{"compound": "PrHg2Cd", "space_group": "#225", "system": "Al incorporated on the Hg sublattice, Al doping level: 25%", "method": "GGA-PBEsol", "remark": "not the ground state", "DOS within ~0.4 eV of EF [states/eV per atom]": 1.685, "spin polarization near EF [%]": 74.52, "net magnetic moment of the simulation cell (spin only) [μB]": 4.723, "max. atomic spin moment ms [μB]": 2.053}
{"compound": "NiP2SnSe6", "space_group": "#5", "system": "free-standing 2D crystal, 2-layer-thick film", "method": "rev-vdW-DF2", "max. atomic spin moment ms [μB]": 1.012}
{"compound": "InGa4PSb4", "space_group": "Cm", "method": "GGA-PBEsol", "remark": "without LO-TO splitting", "top zone-centre optical mode [1/cm]": 331}
{"compound": "CaCo2As2 (101) surface", "space_group": "#139", "system": "slab thickness = 7.5 Å", "method": "GGA-PBE", "work function [eV]": 4.43}
{"compound": "Nb2CO2Se", "space_group": "P21", "system": "neutral Nb vacancy (next to 2 C and 2 O), 24-atom cell, from the pure elements", "method": "PET-OMAD-S (machine-learned potential)", "remark": "doubtful: it relaxed to a cell whose proportions differ from the given one's by over 8%", "defect formation enthalpy ΔHf [eV]": 3.27}
{"compound": "GeSc2Te4 (100) surface", "space_group": "#119", "system": "slab thickness = 11.7 Å", "method": "GGA-PBE", "remark": "doubtful: it includes the strain energy of another functional's geometry", "γ_surf [J/m2]": 0.17}
{"compound": "ScHO2", "space_group": "#36", "system": "N incorporated on the O sublattice (3-fold site), N doping level: 12.5%", "method": "r2SCAN+D3(BJ)", "net magnetic moment of the simulation cell (spin only) [μB]": 1}
{"compound": "MnFe (101) surface", "space_group": "#123", "system": "slab thickness = 5.9 Å", "method": "WC", "remark": "doubtful", "DOS within ~0.2 eV of EF [states/eV per atom]": 2.159}